PbCu$_{6}$ (R-3m, No. 166) / PET-MAD-S 1.6 (machine-learned potential) / minimum optical phonon frequency ω$_{min}$ at the Γ point (imaginary modes negative) 46.79 cm^-1
Pb5S2SeTe2 (I4mm), +2% biaxial strain in the (110) plane / r²SCAN (remark: doubtful) / hole eff. mass (directional harmonic avg.) 0.347 m_0
PbH$_{3}$BrClF (Pnma, No. 62), at 2 GPa / SOGGA11 / hole eff. mass (directional harmonic avg.) 1.964 m_0
Zn$_{4}$CoY (F-43m, No. 216), at 2.5 GPa / r²SCAN / hole eff. mass (directional harmonic avg.) 0.207 m_0